DFT results

At the rev-vdW-DF2 level, the reaction Al(CH3)2* + RhCl3* → Al(CH3)2Cl* + RhCl2* on Rh(111) (remark: this method missed its lab check; close to its periodic image, so may depend on the cell's size; only an estimate, as no saddle converged) shows an Ea relative to separately adsorbed reactants of 0.03 eV. According to CCSD(T)//ωB97X-D3(BJ), the gas-phase dissociative electron attachment e⁻ + BMe2(PH3) → BMe(PH3)⁻ + CH3 (remark: not checked against measurements) has a minimum energy thermochemically required for the reaction at 0 K of 3.55 eV. At the rev-vdW-DF2 on r2SCAN+rVV10 geometries level, Ni adatom on a free-standing 1H-WS2 monolayer with two neighbouring V_S2 column vacancies, top and bottom S missing in each (remark: the same calculation in r2SCAN+rVV10 missed its lab check) shows an Eb at the lowest-energy site, relative to the free atom (positive = bound) of 4.36 eV, an ETS − E_free atom for penetration through the sheet of -2.45 eV, a ΔE_min (ref. adatom on pristine sheet) of -1.19 eV and a transition-state energy of through-layer migration, adatom on the pristine layer as reference of 0.71 eV. According to scalar-relativistic LDA, the chlorine–lanthanum neutral-atom pair in isolation (lowest-energy state found, with respect to the isolated atoms) (remark: not checked against measurements) has an interaction energy ΔE_int at 1.2 Å of 72.69 eV, an interaction energy ΔE_int at 1.3 Å of 47.35 eV, an interaction energy ΔE_int at 1.4 Å of 30.56 eV, an interaction energy ΔE_int at 1.5 Å of 18.88 eV, an interaction energy ΔE_int at 1.6 Å of 10.49 eV and an interaction energy ΔE_int at 1.8 Å of 0.856 eV. At the HISS level, substitutional C on the Si site with added H near the SiO2/4H-SiC{0001} interface (3.2 Å inside 4H-SiC from interface 1, SiO2/4H-SiC on the (0001) Si face) (remark: one site in one model; not checked against measurements) shows a dissociation energy for release of a free H atom, defect charge q = -1 in both initial and final states of 3.34 eV and an energy gain on capture of a neutral H atom from vacuum (Fermi level at the 4H-SiC conduction-band minimum, positive if exothermic) of 3.26 eV. At the HSE06 (partly with r2SCAN force constants) + T-matrix and Boltzmann transport level, the Zn_Si defect in diamond cubic elemental silicon (defect charge -2, concentration 1e20 cm⁻³, carrier-phonon scattering not included) (remark: the same calculation in r2SCAN missed its lab check on dopants that give free carriers) shows a mean inverse phonon lifetime at 1 THz from defect-induced force-constant changes alone of 0.046 ns⁻¹, a mean inverse phonon lifetime at 1.5 THz from defect-induced force-constant changes alone of 0.24 ns⁻¹, a mean inverse phonon lifetime at 2 THz from defect-induced force-constant changes alone of 0.86 ns⁻¹, a mean inverse phonon lifetime at 3 THz from defect-induced force-constant changes alone of 12 ns⁻¹, a mean inverse phonon lifetime at 4 THz from defect-induced force-constant changes alone of 110 ns⁻¹ and a mean inverse phonon lifetime at 6 THz from defect-induced force-constant changes alone of 67 ns⁻¹. According to rev-vdW-DF2//r2SCAN+rVV10, the reaction HCl(g) → HCl(surface, split or whole) on OH-bearing a-SiO2 + 2.8 HCl(ads)/nm² in a rearranged geometry (lateral cell area of 1.45 nm²) (remark: not checked against measurements; a rebuilt layer, which a real surface needn't reach; one patch of a glass that a learned potential made) has a cumulative average reaction energy up to this coverage, starting from zero of -0.51 eV and an average reaction energy from 1.4 per nm² to this coverage of -0.38 eV. According to optB88-vdW//rev-vdW-DF2, CoSi(100) (Co/Si termination) with an N,N'-dimethylacetamidinate adlayer (1.17 nm² cell, Me-amd: N,N'-dimethylacetamidinate) (remark: not checked against measurements; a forced packing, past saturation) has an average formation energy per adsorbate at a coverage of 4.3 nm⁻², relative to gas-phase CH4, NH3 and H2 of 3.31 eV. According to RPBE//r2SCAN+rVV10, the reaction Ta(NtBu)(NMe2)3 → C10H26N4Ta* + H* (by C-H scission; Ta(NtBu)(NMe2)3 = (tert-butylimido)tris(dimethylamido)tantalum) on bare W(110) (1.13 nm² cell) (remark: not checked against measurements) has an annealed-surface reaction energy, separated reactants to adsorbed products of -1.34 eV. At the RPBE//r2SCAN+rVV10 level, the reaction O-H* + Sn(OMe)4 → O-Sn(OMe)3* + MeOH (first ligand exchange) on hydroxylated wurtzite ZnO(0001) surface with a bridging OH density of 5.6 nm⁻² (1.08 nm² slab cell) (remark: not checked against measurements; the polar slab has an unscreened field) shows an energy of the separated products relative to the separated reactants of -0.80 eV, an overall reaction energy at the best site found, separated reactants to separated products of -0.59 eV, a reaction energy excluding product desorption (separated reactants to adsorbed products) of -0.91 eV and an E_des (product) of 0.11 eV. According to DFT (LDA), rutile TiO2 with 3 Zr for Ti in 8 formula units (one quasi-random cell, stress-free, space group Cm, the ideal rutile cell's axes a ≤ b, single domain at 0 K and fixed strain) (remark: the same calculation in r2SCAN+rVV10 missed its lab check; the cell is polar, so this may be a frozen ferroelectric's response; undoped rutile TiO2 comes out much too soft) has an orientationally averaged static dielectric constant of 162, an a-axis static dielectric constant of 203, a b-axis static k value of 194 and a static dielectric constant along c of 88.2. According to HSE06 (relaxed in HSE06), the O-site F dopant in a-InGaZnO4 (at an O site originally bonded to Ga at 1.93 Å, Zn at 1.95 Å, Ga at 1.97 Å, Fermi level at the conduction band minimum, against ½F2 and ½O2) (remark: a learned potential made the glass; not checked against measurements; one site in one model) has a charged-state formation energy (q = +1) of -1.65 eV. At the PBEsol ΔSCF on r2SCAN+rVV10 geometries level, a C atom (bonded to O and 2 C; one of 2 alike) of intact adsorbed acetylacetone (enol) on Al2O3 (amorphous, 7.2 surface OH per nm²) (areal coverage of 0.90 per square nanometer) (remark: not checked against measurements; one small patch, and a learned potential made the glass; the surface is metastable, as it has a lower form; less sure, as electrons probably drifted into a level that the hole pulls down) shows a C 1s core-electron binding energy shift (ΔCEBE) relative to C attached to O and 2 C in gas-phase 2,4-pentanedione, with bond lengths to heavy atoms of 1.31, 1.38 and 1.49 Å of 0.06 eV. According to DFT-r2SCAN, an O atom (bonded to 1 In, 1 Ga and 1 Zn; 3.40 Å from the defect) at interstitial H (charge -1; as a hydroxyl; nearest metals Zn at 2.4 Å, Zn at 2.5 Å, Ga at 2.5 Å, Zn at 2.8 Å and In at 3.1 Å) in amorphous In-Ga-Zn-O (In:Ga:Zn = 1:3:2) (remark: not checked against measurements; a learned potential made the glass; metals trap two of the electrons, and in HSE06 such forms are almost never as stable as charge +1; includes a lasting rearrangement of the glass; without the cell's charged background, about 0.2 eV higher per unit of positive charge; with the core hole its sign may differ) has an initial-state O 1s binding energy relative to the average for oxygen in the defect-free film of -0.21 eV and an initial-state O 1s core-level binding energy shift relative to the same atom in the defect-free structure of -0.08 eV. According to DFT (LDA), the tetragonal (P42/nmc) phase of HfO2 doped with Sr on 3.12% of cation sites, with 1.56% of the O sites vacant for charge compensation (in-plane cell vectors of the polar phase's (111) plane scaled by +1% biaxial strain, own orientation of lowest energy, one special quasi-random Hf31SrO63 cell) (remark: not checked against measurements; the tetragonal cell is distorted, and is tetragonal only on average) has a shortest cell edge in the pseudocubic setting of 5.048 Å, an intermediate-length cell edge in the pseudocubic setting of 5.060 Å and a longest edge of the pseudocubic cell of 5.110 Å. At the DD-r2SCAN level, Li on In's site in bixbyite In2O3 (space group Ia-3) (on the In site with 6 O neighbours at a mean 2.19 Å, net spin 1 μB at charge -1 and 0 μB at charge -2) (remark: one charge is never the lowest (negative U); such values missed their lab check) shows an energy released on relaxing charge state -1 from the equilibrium geometry of charge state -2 to its own of 1.12 eV, a Huang–Rhys factor for lattice relaxation after the charge-state change -2 → -1, evaluated in charge state -1 of 35, a 1D effective phonon energy ħΩ, charge -1, -1/-2 CCD of 28 meV, an energy released on relaxing charge state -2 from the equilibrium geometry of charge state -1 to its own of 1.25 eV, a Huang–Rhys factor for lattice relaxation after the charge-state change -1 → -2, evaluated in charge state -2 of 37 and a 1D effective phonon energy ħΩ, charge -2, -1/-2 CCD of 30 meV. At the DFT-PBEsol level, the tetragonal (P42/nmc) phase of Hf0.5Zr0.5O2 doped with Gd on 6.25% of cation sites, with 1.56% of the O sites vacant for charge compensation (in-plane cell vectors of the polar phase's (001) plane scaled by -2% biaxial strain, own orientation of lowest energy, one special quasi-random Hf15Zr15Gd2O63 cell) (remark: not checked against measurements) shows a one third of the trace of the optical dielectric tensor of 5.31. According to DFT-HSE06, polar orthorhombic (Pca21) HfO2 with Gd on 6.25% of the cation sites and Ta on 6.25% of the cation sites (stress-free, one quasi-random Hf28Gd2Ta2O64 cell) (remark: not checked against measurements) has a one third of the trace of the optical dielectric tensor of 4.45. According to DFT-r2SCAN, the Zr adatom on the C49 ZrSi2(021) slab terminated by a layer of Si atoms (ideal bulk termination) (remark: not checked against measurements; a lower path may exist; a lower form of the defect may exist; uses lower magnetic states in which it wasn't relaxed; another, rearranged cut of this plane is lower; this ideal face wouldn't be stable in equilibrium) has an attempt frequency ν0 (Vineyard) across [100] of 5.1 THz and a size of the imaginary frequency along the reaction coordinate at the transition state, jump across [100] of 1.9 THz. At the HSE06-D3(BJ)//r2SCAN+rVV10 level, the reaction [C6H6N]* + HfCl4 → Cl* + [C6H6N]HfCl3 at a full inhibitor layer of aniline (bound by aniline + OH* → C6H6N* + H2O; 4.2 per nm²) on Cu2O(100) with a bridging OH density of 5.6 nm⁻², as a model of the native oxide on Cu (lateral cell area: 1.43 nm²) (remark: not checked against measurements; in the adsorbed product the ligand only bridges to the surface) shows a ΔE, separated reactants → adsorbed products of 0.46 eV. At the transition-state theory on r2SCAN+rVV10 level, the reaction [C5H4N]* + Ru(PhEt)(Et-chd) → [C5H4N]Ru(PhEt)* + Et-chd (Ru(PhEt)(Et-chd) = (1-ethyl-1,4-cyclohexadiene)(ethylbenzene)ruthenium) at a full inhibitor layer of pyridine (bound by pyridine → C5H4N* + ½ H2; 4.5 per nm²), less one molecule per cell, on TiN (100), bare (in-plane cell area 1.78 nm², pressure of the gas 10 Pa) (remark: not checked against measurements; from a constrained structure, not a true saddle; its electronic state is in doubt; the final products' energy is unknown; with estimated vibrations) shows a log₁₀ of the net reaction rate per surface site (s⁻¹) at 150 °C, side reactions ignored of -57.0, a log₁₀ of the net reaction rate per surface site (s⁻¹) at 250 °C, side reactions ignored of -46.4 and a log₁₀ of the net reaction rate per surface site (s⁻¹) at 350 °C, side reactions ignored of -39.2. According to HSE06 on r2SCAN+rVV10 geometries, Pca2₁ ZrO2 with Ca on 3.12% and Mo on 3.12% of the cation sites (no applied stress, one SQS realization with cell contents Zr30CaMoO64) (remark: not checked against measurements) has a calculated E_gap (counting any defect levels) of 3.13 eV. According to r2SCAN+rVV10, tetragonal (P42/nmc) HfO2 with Fe on 12.5% of the cation sites and compensating vacancies on 3.12% of the O sites (stress-free, one quasi-random Hf28Fe4O62 cell) (remark: the tetragonal cell is distorted, and is tetragonal only on average) has a crystal volume per cation-sublattice site of 32.64 Å3 and an overall spin moment of the cell obtained from a parallel-spin initial guess of 20 μB. At the a collision-limit estimate on ωB97M(2)//PBE0-D3(BJ) level, the gas-phase reaction SnMe3Et → SnMe3 + Et (remark: not checked against measurements) shows a log10 of the upper limit to the high-pressure-limit rate constant (s⁻¹) at 200 °C of -11.5, a log10 of the upper limit to the high-pressure-limit rate constant (s⁻¹) at 300 °C of -6.1 and a log10 of the upper limit to the high-pressure-limit rate constant (s⁻¹) at 400 °C of -2.3.